Computed values

According to HSE, monoclinic Pb1 Se2 (No. 12) has an electronic part of the relative permittivity (εel) of 10.1, a RI of 3.18, an optical birefringence of 0.415, an optical reflectivity at photon energies below Eg of 0.272 and a high-frequency polarizability α∞ of 16.2 Å³ per formula unit.
According to r2SCAN and r2SCAN+rVV10, triclinic Ge1 K2 Se3 (No. 2) has an electronic part of the relative permittivity (εel) of 4.17, an ionic dielectric constant of 3.28, a RI of 2.04, an optical birefringence of 0.144, an optical reflectivity at photon energies below Eg of 0.117 and a high-frequency polarizability α∞ of 22.6 Å³ per formula unit.